Simulation summary

We ran r²SCAN on the Ru₂MnTa(331) surface [#225] and found that its work function is 4.3 eV. When ZrCdO₃ [#62] is calculated with r²SCAN, the theoretical direct gap Eg^dir is 3.21 eV. When the InPb₅Cs₆Br₁₈(2̄12) surface [#2] is calculated with r²SCAN, the E_surf is 0.2 J m-2. We ran GGA-PBEsol on Ti₃Zr₄Ge₂C₆ [#194] and found that its theoretical bandgap energy is 0.0 eV. When Sn₂InCuPt₂Zr₃ [#44] is calculated with r²SCAN, the E_f is -0.9 eV per atom. When Ge replacing As in Bi₇As₉O₂₄ [#1] is calculated with r2SCAN+rVV10, against HSE06's band edges, the position of the defect's donor level below E_CBM is 1.75 eV, the acceptor CTL w.r.t. VBM is 1.98 eV and the depth of the deepest CTL from the closest band edge is 1.75 eV. We ran r2SCAN+U on W₄O₂₁P₄ [#1] and found that its V/N is 13 A^3/atom. When PaCu₃Se₄ [#215] is calculated with r²SCAN, the V/N is 25 A^3/atom. When YOBr [#129] is calculated with PBE0, the theoretical direct gap Eg^dir is 6.67 eV, the mass per unit volume is 4.57 g/cm3 and the ΔE vs. competing phases is -77 meV/atom. We ran r²SCAN on the AgPt₃NaB(0001) surface [#191] and found that its work function is 3.7 eV. We ran r2SCAN, from the Fermi surface on L12 Ir₃Hf and found that its average plasma frequency is 5.95 eV. We ran r²SCAN on the Pb₃Pd₅(021) surface [#59] and found that its E_surf is 0.9 J m-2. We ran r2SCAN+rVV10 on Rb₁₅GaBF₄Br₁₂Cl₃ [#160] and found that its magnetic moment per atom is 0.0 μB per atom. We ran r²SCAN on AcN₂ [#152] (no spin) and found that its theoretical bandgap energy is 0.0 eV. We ran r²SCAN on Sn₂ThO₄ [#139] and found that its E_f is -2.5 eV per atom. We ran r2SCAN+rVV10 on the In₃CuP₂Te₂(001) surface [#115] and found that its E_surf is 0.4 J m-2.